Relaxed structures from a DFT study of these cases:
- an O dangling bond (backed by one Si) with added H near the interface of SiO2 on 3C-SiC(001)
- an O dangling bond (backed by one Si) near the interface of SiO2 on 3C-SiC(001)

They can include metastable forms and reference structures, such as a clean host or a free molecule. Learned potentials proposed many of the starting structures, and made any amorphous part.

A periodic cell (C78H5O73Si115, charge -1), relaxed in HSE06:
271
Lattice="11.1075 0 0 0 11.1075 0 -0.1106 0.0159 25.7535" pbc="T T T"
O 3.444 0.297 0.035
O 10.168 1.261 0.032
O 5.886 2.213 0.004
O 4.468 4.507 0.016
O 4.94 9.204 0.048
O 0.657 10.065 0.042
O 9.479 8.003 0.053
Si 0.585 4.382 0.516
Si 3.526 5.739 0.49
Si 7.898 4.894 0.589
Si 5.778 7.934 0.614
Si 8.61 9.256 0.616
Si 2.727 1.587 0.714
Si 11.002 0.117 0.845
Si 6.68 1.012 0.788
Si 1.464 8.856 0.799
Si 9.398 2.451 0.853
Si 5.164 3.364 0.865
Si 10.237 6.861 0.872
Si 4.192 10.307 0.917
C 2.083 5.085 1.575
C 4.621 6.85 1.636
C 7.205 8.571 1.692
C 1.276 0.948 1.799
C 10.656 3.438 1.801
C 6.482 4.304 1.769
C 8.923 5.943 1.799
C 9.712 10.27 1.803
C 5.51 0.051 1.904
C 8.052 1.694 1.884
C 3.841 2.533 1.875
C 0.388 7.768 1.871
C 2.873 9.446 1.879
Si 2.929 3.857 2.813
Si 5.537 5.595 2.784
Si 1.276 6.409 2.798
Si 8.035 7.258 2.82
Si 3.765 8.1 2.828
Si 8.887 0.414 2.922
Si 0.423 2.2 2.887
Si 7.258 3.024 2.924
Si 9.795 4.699 2.897
Si 10.593 9.009 2.921
Si 6.385 9.839 2.874
Si 2.071 10.747 2.936
Si 4.668 1.303 2.982
C 4.234 4.733 3.892
C -0.015 5.573 3.935
C 6.772 6.438 3.935
C 2.525 7.245 3.936
C 5.072 8.965 3.927
C 3.366 0.453 4.025
C 10.219 1.305 3.957
C 5.958 2.178 4.011
C 1.682 3.039 3.977
C 8.527 3.867 4.004
C 9.313 8.117 3.953
C 0.781 9.872 3.988
C 7.633 10.67 4.008
Si 5.077 3.463 5.035
Si 0.821 4.304 5.048
Si 7.644 5.16 5.037
Si 3.384 5.989 5.019
Si 10.21 6.848 5.02
Si 5.925 7.704 5.032
Si 1.659 8.552 5.02
Si 4.226 10.25 5.046
Si 11.054 0.036 5.064
Si 6.794 0.868 5.07
Si 2.519 1.75 5.071
Si 9.372 2.578 5.06
Si 8.486 9.393 5.064
C 5.505 0.006 6.142
C 1.233 0.888 6.149
C 8.086 1.72 6.138
C 3.805 2.599 6.141
C 10.649 3.442 6.146
C 6.361 4.308 6.123
C 2.103 5.151 6.129
C 8.931 6.003 6.129
C 4.647 6.852 6.121
C 0.38 7.705 6.111
C 7.205 8.547 6.145
C 2.937 9.405 6.125
C 9.778 10.263 6.132
Si 8.933 0.434 7.214
Si 4.654 1.3 7.218
Si 0.385 2.16 7.237
Si 7.221 3.013 7.197
Si 2.946 3.872 7.221
Si 9.783 4.722 7.221
Si 5.503 5.579 7.205
Si 1.237 6.431 7.204
Si 8.077 7.277 7.225
Si 3.788 8.13 7.209
Si 10.642 8.987 7.206
Si 6.363 9.835 7.227
Si 2.083 10.699 7.216
C 3.36 0.449 8.31
C 10.207 1.282 8.304
C 5.952 2.155 8.285
C 1.668 3.022 8.32
C 8.498 3.852 8.296
C 4.224 4.729 8.295
C 11.07 5.583 8.307
C 6.782 6.416 8.296
C 2.499 7.294 8.296
C 9.376 8.139 8.305
C 5.068 8.984 8.304
C 0.801 9.843 8.303
C 7.665 10.686 8.3
Si 6.82 0.87 9.363
Si 2.513 1.738 9.405
Si 9.352 2.557 9.379
Si 5.092 3.441 9.36
Si 0.809 4.303 9.402
Si 7.634 5.13 9.373
Si 3.35 6.011 9.367
Si 10.229 6.867 9.402
Si 5.929 7.697 9.375
Si 1.644 8.569 9.398
Si 8.534 9.418 9.398
Si 4.211 10.268 9.387
Si 11.05 11.111 9.405
C 5.53 0.026 10.41
C 8.928 5.986 10.422
C 4.618 6.85 10.447
C 7.248 8.537 10.427
C 1.203 0.873 10.479
C 8.099 1.691 10.485
C 3.825 2.617 10.455
C 10.626 3.409 10.454
C 6.36 4.261 10.471
C 2.081 5.195 10.482
C 0.39 7.743 10.534
C 2.906 9.417 10.49
C 9.8 10.263 10.547
Si 6.389 9.833 11.45
Si 4.698 1.311 11.491
Si 2.961 3.924 11.531
Si 9.749 4.69 11.488
Si 5.478 5.571 11.512
Si 8.097 7.248 11.514
Si 0.364 2.152 11.577
Si 7.238 2.956 11.555
Si 1.224 6.459 11.629
Si 3.763 8.117 11.555
Si 2.057 10.725 11.569
Si 8.947 0.438 11.651
Si 10.65 8.997 11.691
C 3.403 0.49 12.516
C 1.706 3.025 12.544
C 6.775 6.415 12.525
C 5.101 9.004 12.483
C 8.482 3.849 12.606
C 10.995 5.539 12.554
C 7.628 10.617 12.611
C 5.983 2.096 12.669
C 4.212 4.769 12.676
C 9.357 8.044 12.719
C 10.191 1.34 12.823
C 2.498 7.294 12.823
C 0.807 9.929 12.816
Si 5.985 7.757 13.524
Si 4.246 10.288 13.498
Si 2.674 1.827 13.587
Si 5.092 3.435 13.643
Si 0.796 4.276 13.559
Si 7.5 5.081 13.602
Si 6.632 0.627 13.709
Si 9.971 6.553 13.741
Si 8.363 9.277 13.735
Si 9.45 2.811 13.831
Si 3.61 6.136 13.894
Si 1.855 8.774 13.868
Si 0.202 0.278 13.959
O 3.866 2.627 14.408
O 10.776 3.525 14.428
O 6.291 4.282 14.406
H 1.75 4.93 14.41
O 8.649 5.857 14.435
O 4.873 7.037 14.404
O 7.095 8.501 14.44
O 3.177 9.544 14.418
O 5.333 11.036 14.399
O 1.556 1.069 14.462
H 9.209 9.781 14.802
O 7.534 0.648 15.033
O 10.93 6.56 15.026
O 8.594 2.81 15.221
O 1.148 8.608 15.307
O 10.663 0.052 15.437
O 3.233 5.703 15.413
Si 7.913 1.696 16.186
Si 0.438 7.476 16.19
O 1.946 4.064 16.828
Si 10.544 0.686 16.944
Si 2.613 5.523 16.891
O 0.219 2.088 17.021
O 6.596 2.128 16.986
H 5.883 9.632 16.99
O 1.473 6.656 17.098
O 10.371 8.063 17.075
O 8.977 1.032 17.17
Si 1.194 3.06 17.848
O 6.025 9.651 17.936
O 5.819 4.348 17.961
O 3.633 5.686 18.123
O 10.992 10.768 18.086
O 5.838 7.02 18.195
O 8.162 8.109 18.327
Si 6.149 2.823 18.385
O 2.308 2.106 18.492
Si 9.697 7.73 18.508
Si 5.166 5.644 18.661
Si 6.619 8.349 18.684
O 9.827 6.145 18.814
O 0.368 4.019 18.853
O 4.88 2.106 19.085
O 7.467 2.821 19.32
O 10.426 8.679 19.59
Si 10.562 10.312 19.6
Si 3.362 2.148 19.719
Si 10.584 5.036 19.726
O 9.059 10.873 19.867
O 5.431 5.495 20.248
O 6.494 8.584 20.277
O 3.16 3.607 20.381
O 9.497 4.122 20.494
Si 8.205 3.177 20.715
O 0.388 5.932 20.712
O 0.45 10.855 20.687
O 3.013 1.038 20.808
H 0.874 1.992 20.933
O 2.012 8.223 20.916
O 6.645 11.112 20.924
O 4.3 9.649 21.121
Si 8.242 0.227 21.169
Si 5.884 9.708 21.281
O 8.562 1.788 21.46
O 2.886 5.872 21.475
Si 1.543 6.765 21.456
Si 1.481 0.767 21.575
O 7.173 3.99 21.633
Si 5.914 4.974 21.702
Si 3.189 4.329 21.81
Si 2.914 9.246 21.863
O 4.687 4.201 22.4
O 8.697 10.383 22.427
O 2.123 10.512 22.38
O 6.342 6.211 22.619
O 6.323 9.437 22.831
O 2.138 3.807 22.889
O 1.127 6.934 23.026
O 1.064 1.451 23.14
O 3.337 8.327 23.154
O 8.213 7.795 23.37
Si 7.855 9.382 23.377
Si 1.468 2.771 23.919
Si 7.114 6.727 23.911
Si 2.351 7.378 23.984
O 3.104 6.159 24.706
O 0.391 3.588 24.852
O 7.707 5.59 24.876
O 6.068 7.364 24.945
O 8.059 9.865 24.917
O 2.488 2.509 25.164
O 1.81 8.073 25.296
H 7.084 0.25 25.454
O 8.513 3.569 25.748
O 10.881 5.775 25.744
